Calculations on a random solid solution of Ba<sub>x</sub>Pb<sub>1−x</sub>TiO<sub>3</sub> (x = 0.095) (P4mm) with r2SCAN yield an atomic volume of 13.2 Å³ per atom.